MgCoO2 (space group C2/c), element: Co; r²SCAN+U; principal EFG component Vzz at Co 10.42 10²¹ V/m²; ηQ(Co) 0.30; CQ(⁵⁹Co) 105.86 MHz; highest nuclear quadrupole resonance frequency of cobalt-59 22.48 MHz